DFT results

GGA-PBE gives TmPd4In3 in R-3m, no. 166 a volume of 19 Å³/atom.